Simulation summary

a parallel bilayer of BN in Ab Bc stacking, sites lettered from the bottom, anions in capitals by r2SCAN+rVV10 (remark: not checked against measurements) -> mean on-site electrostatic potential of the top layer with respect to that of the bottom layer 112.5 mV, areal density of electrons transferred from the bottom to the top layer -3.00 ×10¹² cm⁻²
the gas-phase dissociative ionization e⁻ + VO(OH) → V(OH)⁺ + O + 2 e⁻ by PBE0-D3(BJ)//ωB97X-D3(BJ) (remark: not checked against measurements) -> 0 K thermochemical limit for the reaction 13.02 eV